Computed values

With transition-state theory on HSE06-D3(BJ)//r2SCAN+rVV10 (no better than guessing on published processes), we obtain for the initial uptake of (tert-butyl)phosphine with no inhibitor on Si(110), with one H on each top Si atom versus amorphous SiO2 with 4.1 OH per nm² (precursor pressure of 10 Pa) (remark: r2SCAN+rVV10 missed its lab check on sticking probabilities; first steps on ideal surfaces, not a film's selectivity; one patch of a glass that a learned potential made; the limits are for a further step that takes 1 s or no time; the slab has a lower form; this approach missed its lab check on selectivity; uptake on SiO2 may be too low) a lower limit of log10 of the uptake rate on H-terminated Si(110) over that on SiO2 (400 °C) of 2.6, a lower limit of log10 of the uptake rate on H-terminated Si(110) over that on SiO2 (500 °C) of 2.5, a lower limit of log10 of the uptake rate on H-terminated Si(110) over that on SiO2 (600 °C) of 2.4, a upper limit of log10 of the uptake rate on H-terminated Si(110) over that on SiO2 (400 °C) of 7.5, a upper limit of log10 of the uptake rate on H-terminated Si(110) over that on SiO2 (500 °C) of 6.7 and a upper limit of log10 of the uptake rate on H-terminated Si(110) over that on SiO2 (600 °C) of 6.1.

Calculations on the O-site N dopant in amorphous InGaZnO (In/Ga/Zn = 2/1/1) (on a host O site, original nearest neighbours Zn (1.91 Å), Zn (1.95 Å), In (2.18 Å) and In (2.28 Å)) with HSE06 hybrid DFT (remark: a learned potential made the glass; not checked against measurements, and a related check on crystals missed; one site in one model) yield a transition level (+/-) above Ev of 1.62 eV.

With HSE06 on r2SCAN geometries, we obtain for an O atom (bonded to 1 In and 3 Ga at 1.95 to 2.26 Å) in amorphous In-Ga-Zn oxide (In:Ga:Zn = 3:1:2) (defect-free, quenched sample 2) (remark: such values missed their lab check; a learned potential made the glass) a ¹⁷O quadrupole coupling constant (C_Q) of 1.77 MHz.

Calculations on the gas-phase reaction SnCl3(OMe) → SnCl2(OMe) + Cl with r2SCAN-D4//PBE0-D3(BJ) yield a bond-breaking enthalpy at 298 K of 340.1 kJ mol⁻¹.

Calculations on the decomposition of surface-bound SiH2N(CH3)2 to surface-bound SiHN(CH3)2 and hydrogen adatom on W(110) with optB88-vdW//rev-vdW-DF2 (remark: the same calculation in rev-vdW-DF2 missed its lab check) yield an activation energy from the adsorbed reactant of 0.19 eV.

With HSE06-D3//r2SCAN+rVV10, we obtain for MeSH adsorbed on dried amorphous SiO2, with strained, exposed Si and 1.4 free OH per nm² (coverage 0.69 × 10¹⁴ cm⁻², molecular state) (remark: the same calculation in r2SCAN+rVV10 missed its lab check; one small patch, and a learned potential made the glass; the surface is metastable, as it has a lower form) an adsorption energy (negative if bound) of -1.01 eV.

With rev-vdW-DF2, we obtain for one Ir atom on a perfect, vacancy-free 1H-NbS2 ML sheet (freestanding) (adsorbed state, relaxed) (remark: the same calculation in r2SCAN+rVV10 missed its lab check) an absolute out-of-plane displacement from the sheet mid-plane of 1.71 Å.

Calculations on gaseous SeMe(NCO) (name: (isocyanato)(methyl)selenium) with CCSD(T)//ωB97X-D3(BJ) (remark: not checked against measurements) yield a vertical IP of 8.74 eV, an IP_ad of 8.57 eV, an AEA of 1.31 eV and a vertical electron detachment energy of the anion of 3.13 eV.

Calculations on an In atom (bonded to 5 O at 2.10 to 2.23 Å) in amorphous indium gallium zinc oxide with an atomic ratio of In:Ga:Zn = 4:1:1 (defect-free, melt-quenched sample 3) with r2SCAN meta-GGA (remark: such values missed their lab check, which had only other elements; a learned potential made the glass) yield an indium-115 quadrupolar coupling C_Q of 292 MHz and an asymmetry ηQ of the quadrupole coupling tensor of 0.55.

Calculations on the transition state of the gas-phase reaction Hf(CH3O)(MeCp)2(CH3) + SiH3OH → Hf(OSiH3)(CH3O)(MeCp)(CH3) + MeCpH (singlet path; second reactant: a molecular model of a lone silanol, in its smallest model; surface modeled: silica; MeCpH: 1-methylcyclopentadiene) with ωB97X-D3(BJ) yield a breaking Hf–C bond length of 2.61 Å, a Mayer bond order of the breaking Hf–C bond of 0.70, a breaking H–O bond length of 1.27 Å, a Mayer bond order of the breaking H–O bond of 0.34, a bond-forming Hf···O distance of 2.14 Å and a Mayer bond order (MBO) of the Hf–O bond being formed of 0.55.

Calculations on a single Cu adatom on bare α-Al2O3(0001) with transition-state theory on rev-vdW-DF2 with r2SCAN+rVV10's prefactor (remark: the same calculation in r2SCAN+rVV10 missed its lab check on barriers) yield an adatom hop rate per path along the easy diffusion direction at 25 °C of 7.1e+08 s⁻¹, an adatom hop rate per path along the easy diffusion direction at 100 °C of 3.4e+09 s⁻¹, an adatom hop rate per path along the easy diffusion direction at 250 °C of 2.1e+10 s⁻¹ and an adatom hop rate per path along the easy diffusion direction at 400 °C of 5.6e+10 s⁻¹.

Calculations on a single gas-phase pair of neutral Ti and Os atoms (most stable electronic state found within the spin-unrestricted approach) with scalar-relativistic r2SCAN yield a difference between the numbers of majority- and minority-spin electrons at 0.7 Å of 0.00, a difference between the numbers of majority- and minority-spin electrons at 0.8 Å of 0.00, a difference between the numbers of majority- and minority-spin electrons at 0.9 Å of 0.00, a difference between the numbers of majority- and minority-spin electrons at 1 Å of 0.00, a difference between the numbers of majority- and minority-spin electrons at 1.1 Å of 0.00 and a difference between the numbers of majority- and minority-spin electrons at 1.2 Å of 0.00.

With rev-vdW-DF2//r2SCAN+rVV10, we obtain for the etch step *RuO2 + *Cl → RuO2Cl(g) (the Ru is an adatom, and takes Cl from the terrace) on Ru(0001) with 1.0 Cl/nm² on the terrace (surface area of 1.01 nm² per cell) (remark: not checked against measurements; the open-shell product is less sure) a ΔE_rxn including desorption of the products of 5.17 eV and a ΔE_des of the volatile product from its most stable adsorbed configuration located of 4.56 eV.

Calculations on a free-standing slab model of the anatase (I41/amd) TiO2 (001) surface containing 6 cation layers (2×2 cell, with 1 × (O replaced by 2 Cl) on each face per 57 Å² cell) with r2SCAN+rVV10 (remark: not checked against measurements) yield a surface stress along the 7.55 Å cell edge (tensile positive) of -0.82 N/m, a surface stress ⊥ 7.55 Å cell edge (+ tensile, − compressive) of 2.53 N/m and an absolute value of the shear surface stress τxy with x parallel to the 7.55 Å lattice vector of 0.00 N/m.

Calculations on the reaction HfCl4 → HfCl3* + Cl* at a full inhibitor layer of butylamine (bound by BuNH2 + OH* → C4H10N* + H2O; 4.2 per nm²) on amorphous HfO2 surface bearing 6.7 OH groups per nm² (A = 1.19 nm² per cell) with optB88-vdW//r2SCAN+rVV10 (remark: not checked against measurements; from a constrained structure, not a true saddle; one patch of a glass that a learned potential made; other bonds change too) yield a ΔE‡ relative to the separated reactants of -1.65 eV and a shift of the transition-state energy by the inhibitor, inhibited less uninhibited surface, each at its best site of 0.35 eV.

Calculations on monoclinic (P21/c) HfO2 with Sc on 6.25% of the cation sites and compensating vacancies on 1.56% of the O sites (clamped to the polar phase's (001) plane at +1% biaxial strain, in its own lowest orientation, one quasi-random Hf30Sc2O63 cell) with r2SCAN+rVV10 yield a lattice parameter β of the monoclinic cell of 99.1 degrees, a V/N_cation of 34.42 Å^3 and a mean in-plane stress (tensile positive) of 3.4 GPa.